Nb5Hf (C2/m), -1% uniaxial strain along [100] by r2SCAN -> density of states N(E) averaged over approximately EF ± 0.2 eV 1.401 states/eV per atom
PdCu2 (C2/m), at 8 GPa by r2SCAN -> volume 12.2 Å³ per atom
PbCl2 (P21/m), under biaxial strain of +1.5% in the (100) plane, other dimensions fixed by vdW-DF2 -> minimum optical phonon frequency ω_min at the Γ point (imaginary modes negative) 37.75 cm-1
Al2S3 (Cc) by PBEsol -> highest Gamma-point phonon wavenumber of the calculated cell 496.2 cm-1
SbScO3 (R3m) by HSE06 -> ΔEf -2.45 eV/atom
Ga2Se3S2 (Cm) by MACE-MPA-0+D3(BJ) (machine-learned potential) -> ΔEf -0.40 eV/atom
CsRb2I3 (P-3m1) by HSE06 -> ΔEf -1.73 eV/atom
TiPtNiZn (I-4m2), [100] axis strained uniaxially by -2.25% by LAK -> Fermi-surface average of vF 2.018 10⁵ m/s
Ta2WMo3 (Amm2) by PET-MAD-S 1.6 (machine-learned potential) -> ΔEf -0.06 eV/atom
YZnIn5 (P4/mmm) by PBEsol (remark: without LO-TO splitting) -> highest phonon wavenumber at q = 0 (without LO–TO splitting) 169 cm-1
Ga2STe2 (Imm2), under an applied pressure of 2 GPa by PET-MAD-S 1.6 (machine-learned potential) -> volume 27.1 Å³ per atom
Ti3S2Se4 (P-3m1) by r2SCAN+rVV10 (remark: without LO-TO splitting) -> highest phonon wavenumber at q = 0 (without LO–TO splitting) 372 cm-1
TiS (P-6m2) by PBEsol -> density of states N(E) averaged over approximately EF ± 0.4 eV 0.316 states/eV per atom
B2 CoGa, [001] axis strained uniaxially by -1% by HSE06 -> density of states N(E) averaged over approximately EF ± 0.2 eV 0.282 states/eV per atom, Fermi-surface average of vF 4.126 10⁵ m/s, strain energy 0.914 meV atom⁻¹, uniaxial stress σ (positive in tension) -2.396 GPa
Au2Cu3 (R-3m) by HSE06 -> computed band gap Eg 0.00 eV
YNiCdSi2 (I-4m2), on the lattice of YNiZnSi2 by LDA -> density of states N(E) averaged over approximately EF ± 0.2 eV 0.229 states/eV per atom
AgAu2TeSe3Br (Cm) by HISS (remark: doubtful: it includes the strain energy of another functional's geometry) -> enthalpy of mixing ΔH_mix from the R3m end members Ag3TeSe3Br and Au3TeSe3Br -2.888 meV atom⁻¹
RuPt3 (P4/mmm) by HSE06 -> volume 14.6 Å³ per atom
Zr6PdIn (Pm-3) by r2SCAN -> room-temperature resistivity 80.9 uOhm cm
Ba2Sb2Se5 (P21/c) by r2SCAN -> average first-shell bond length around the Se site 2.679 Å
InGa2B2As5 (R3m), under an applied pressure of 6 GPa by r2SCAN (remark: without LO-TO splitting) -> highest phonon wavenumber at q = 0 (without LO–TO splitting) 656 cm-1
Ca2ZnNAs (P21/m) by DD-RSH-CAM -> computed min. direct gap 1.827 eV
HfNb3Ti2N6 (P3m1) by PBEsol -> room-temperature resistivity 61.6 uOhm cm
WFeIrRh (I-4m2) by PBEsol -> elastic stiffness constant C12 228.6 GPa, elastic stiffness constant C13 227.3 GPa, elastic stiffness constant C33 504.8 GPa, elastic stiffness constant C44 192.9 GPa, maximum spin magnetic moment on a single atom 2.296 μ_B, Poisson's ratio (Hill) 0.274